Computed values

compound  system  method  remark  Ga 2p XPS binding energy shift vs. the mean over Ga atoms in the defect-free film [eV]
amorphous InGaZnO4 (cooled at 3 K/ps)  Ga atom (neighbours O at 1.81, 1.82 and 1.92 Å; H at 1.66 Å; nearest metal Zn at 3.05 Å; 1.66 Å from the defect) at an O vacancy holding two H (charge 0; as two H on metals; the missing O was bonded to 2 In and 1 Ga; nearest metals Ga at 1.9 Å, In at 2.0 Å, In at 2.5 Å, Zn at 3.1 Å and Ga at 3.4 Å)  HSE06 ΔSCF on r²SCAN geometries  not checked against measurements; a learned potential made the glass  0.22